{"compound": "Hf2MoAu", "space_group": "P4/mmm", "method": "r2SCAN", "mean Bader charge (Hf) [e]": 1.32, "mean Bader charge (Mo) [e]": -1.10, "mean Bader charge (Au) [e]": -1.53}
{"compound": "CoAsS", "space_group": "Pmn21", "method": "r2SCAN", "mean Bader charge (Co) [e]": 0.43, "mean Bader charge (As) [e]": 0.19, "mean Bader charge (S) [e]": -0.62}
{"compound": "Ba3Rh3Sn", "space_group": "Cmcm", "method": "r2SCAN", "mean Bader charge (Ba) [e]": 1.11, "mean Bader charge (Rh) [e]": -1.05, "mean Bader charge (Sn) [e]": -0.19}
{"compound": "Ni8As2P", "space_group": "C2/m", "method": "r2SCAN", "mean Bader charge (Ni) [e]": 0.10, "mean Bader charge (As) [e]": -0.25, "mean Bader charge (P) [e]": -0.32}
{"compound": "CsAgF3", "space_group": "I4/mcm", "method": "r2SCAN", "mean Bader charge (Cs) [e]": 0.92, "mean Bader charge (Ag) [e]": 1.22, "mean Bader charge (F) [e]": -0.72}
{"compound": "Y4In2O", "space_group": "I4/mmm", "method": "r2SCAN", "mean Bader charge (Y) [e]": 1.55, "mean Bader charge (In) [e]": -2.33, "mean Bader charge (O) [e]": -1.55}
{"compound": "YMnSe3", "space_group": "Pnma", "method": "r2SCAN", "mean Bader charge (Y) [e]": 1.96, "mean Bader charge (Mn) [e]": 1.17, "mean Bader charge (Se) [e]": -1.04}
{"compound": "Sr3CrN3", "space_group": "P63/m", "method": "r2SCAN", "mean Bader charge (Sr) [e]": 1.38, "mean Bader charge (Cr) [e]": 1.07, "mean Bader charge (N) [e]": -1.63}
{"compound": "YbC2", "space_group": "I4/mmm", "method": "r2SCAN", "mean Bader charge (Yb) [e]": 1.73, "mean Bader charge (C) [e]": -0.86}
{"compound": "Y4ZnBi", "space_group": "F-43m", "method": "r2SCAN", "mean Bader charge (Y) [e]": 1.14, "mean Bader charge (Zn) [e]": -2.31, "mean Bader charge (Bi) [e]": -1.97}
{"compound": "CoCrWO6", "space_group": "P42nm", "method": "r2SCAN+U", "mean Bader charge (Co) [e]": 1.62, "mean Bader charge (Cr) [e]": 1.93, "mean Bader charge (W) [e]": 3.23, "mean Bader charge (O) [e]": -1.13}
{"compound": "La3Si2O7Cl3", "space_group": "P21", "method": "r2SCAN", "mean Bader charge (La) [e]": 2.23, "mean Bader charge (Si) [e]": 3.32, "mean Bader charge (O) [e]": -1.58, "mean Bader charge (Cl) [e]": -0.75}
{"compound": "RuC4O4I2", "space_group": "C2/c", "method": "r2SCAN+rVV10", "mean Bader charge (Ru) [e]": 0.92, "mean Bader charge (C) [e]": 1.10, "mean Bader charge (O) [e]": -1.15, "mean Bader charge (I) [e]": -0.36}
{"compound": "C13H17BrCl2N2OPtS", "space_group": "P-1", "method": "r2SCAN+rVV10", "mean Bader charge (Br) [e]": -0.09, "mean Bader charge (Cl) [e]": -0.57}
{"compound": "C8H7BF3K", "space_group": "Pca21", "method": "r2SCAN+rVV10", "mean Bader charge (K) [e]": 0.92, "mean Bader charge (B) [e]": 2.38, "mean Bader charge (C) [e]": -0.13, "mean Bader charge (H) [e]": 0.05, "mean Bader charge (F) [e]": -0.86}
{"compound": "Sc3IrO6", "space_group": "R-3", "method": "r2SCAN", "mean Bader charge (Sc) [e]": 2.09, "mean Bader charge (Ir) [e]": 1.39, "mean Bader charge (O) [e]": -1.28}